DFT results

With PBEsol, we obtain for Co2PdNiGe4 in Pm, #6 (-1% [010] uniaxial strain) a volume of 13.6 Å³ per atom.

With PBEsol, we obtain for MnFeAl2Sn2 in P-4m2 (-1.2% biaxial strain in the (001) plane) a strain normal to the (001) plane of 0.754 %.

With PBEsol, we obtain for Si2GeSn in Cm, #8 (+0.5% [100] uniaxial strain) a volume of 23.7 Å³ per atom.

Experiment gives MgGeN2 (Pna21) a density of 4.41 g/cm³ (X-ray density, X-ray powder diffraction). Calculations on MgGeN2 in P3m1 with PBE yield a density of 4.213 g/cm³, a mean distance to the nearest neighbour of 1.892 Å, a lattice constant a of 3.244 Å, a lattice constant c of 5.405 Å and a mean distance from the Mg site to its 4 nearest neighbours of 2.044 Å.

With PBEsol, we obtain for B3NP2 in Imm2, #44 (+1% (100) biaxial strain) a longest distance from N to its first shell of neighbours of 1.730 Å and a strain normal to the (100) plane of -0.254 %.

With LDA, we obtain for AgCu2Sn in P-6m2, #187 a volume of 16.9 Å³ per atom.

Calculations on Sn3GeSe8 in C2/m, #12 with PBE+D3(BJ) yield a density of 5.947 g/cm³ and a mean distance to the nearest neighbour of 2.649 Å.

Calculations on Al2CS in R3m, #160 (+1% [1-100] uniaxial strain) with PBEsol yield a calculated smallest direct gap of 1.629 eV.